ClCs4FGa2H8 (I4/mmm) | r2SCAN meta-GGA | electron effective mass m* 0.50 m_0
HgNaSe (C2/m) | r2SCAN-L (remark: doubtful: it includes the strain energy of another functional's geometry) | E_form -0.65 eV per atom
Al3Ga2In2Sb7 (Imm2), Zn at the Al position (Zn_Al) (site 1 of 2), 1-in-6 replacement | SevenNet-0+D3(BJ) (machine-learned potential) | substitutional energy 0.10 eV
Ru5Sc6Sn (C2/m), W at the Sc position (W_Sc) (9-fold site), 1-in-12 replacement | PET-MAD-S 1.6 (machine-learned potential) | substitutional energy 1.04 eV
CoGa6Ni2 (P-3m1), neutral vacancy on the Ni sublattice (V_Ni), relative to the pure elements, supercell of 36 atoms | r2SCAN meta-GGA | energy of formation 1.02 eV
Hf2Te (C2/m) | GGA-PBEsol | near-Fermi-level density of states (DOS, window half-width ≈ 0.4 eV) 0.746 states/eV per atom
Fe5Si3 (P63/mcm), Sb at the Fe position (Sb_Fe) (15-fold site), 1-in-20 replacement | r2SCAN meta-GGA | a 6.787 angstrom | c lattice constant 4.654 angstrom | ⟨d_NN⟩ (dopant site, 15-fold coordination) 2.876 angstrom | atomic volume change ΔΩ/Ω_0 2.685 %
(001) Au3O4 surface (P21/c), film 8.1 angstroms in thickness | HSEsol | near-Fermi-level density of states (DOS, window half-width ≈ 0.2 eV) 0.405 states/eV per atom
1T-S2Ta | HSE06 hybrid DFT | near-Fermi-level density of states (DOS, window half-width ≈ 0.4 eV) 0.395 states/eV per atom
Bi2S2Te (R-3m) | HSE06+D3 | theoretical band gap 1.85 eV
CaO2Zn (P3121), Ag at the Zn position (Ag_Zn), 1-in-9 replacement | WC | theoretical largest spacing between adjacent energy levels near the Fermi level 1.808 eV | theoretical energy of the lowest unoccupied state relative to the highest occupied state 0.255 eV
ordered CdSe0.5Te0.5 (P4/nmm), Ga at the Cd position (Ga_Cd) (next to 1 Se and 5 Te), x_Ga = 6.25% | HSE06 hybrid DFT | near-Fermi-level density of states (DOS, window half-width ≈ 0.4 eV) 0.099 states/eV per atom